initially bare β-Si3N4(10-10), after adsorbing 13.6 H per nm², 1.32 nm² cell by r²SCAN+rVV10 (remark: a rebuilt layer, which a real surface needn't reach; from a provisional projection) => mean ICOHP of the intact Si–N back bonds before modification, for surface Si bonded to 1 H of the added atoms -8.71 eV, bond-averaged ICOHP for intact back bonds from surface Si with 1 added H to neighboring N, after modification -7.89 eV